First-principles data

crystal, system, theory, remark, "core-level Pt 4f7/2 binding energy (from the Fermi level, calibrated to one measured line) [eV]", core-level Pt 4f7/2 binding-energy shift (relative to the substrate's own line) [eV], initial-state part of the Pt 4f7/2 shift (relative to the substrate's own line) [eV], final-state (screening) part of the Pt 4f7/2 shift (relative to the substrate's own line) [eV]
bare Pt(111), "surface Pt atom (bonded to H and 9 Pt, and to Si of the adsorbate; 0.1 Å above the adsorbate-free surface's top heavy atom) beside reacted SiH3(NiPr2) (split into C6H14NSi (on Pt) and 3 × H (on Pt)), coverage 0.94 per nm²", r2SCAN ΔSCF on r2SCAN+rVV10 geometries, "its lab check passed, but had no case like this; other products may be lower", 71.47, 0.41, -0.06, 0.47